Simulation summary

| Crystal | Symmetry | Method | Volume [Å³/atom] |
|---|---|---|---|
| orthorhombic Ag2 Ge1 Te3 | No. 44 | r2SCAN | 31.4 |
| tetragonal Cu2 In1 | No. 139 | SOGGA11 | 16.1 |